DFT results

At the DFT (PBEsol) level, a (100) film of SmCoGe (about 11 Å thick, with Pb for the outermost Ge) (remark: doubtful) shows a net spin moment of 1.78 μB per atom. At the TM level, the Ta-Mo-Co compound Ta₂MoCo₉ (space group P-3m1) shows a N(E) within ~0.4 eV of EF of 0.844 states/eV per atom.